Q: What does HSE06 hybrid DFT give for PdTa in P4/nmm?
A: The compression modulus is 223 GPa.